First-principles data

HgSc4As4Se (space group R3m, #160) (under uniaxial strain of +3% in the [11-20] direction) was studied in LDA, where its energy relative to the unstrained cell equals 1.069 meV/atom and its uniaxial stress, positive in tension equals 0.334 GPa.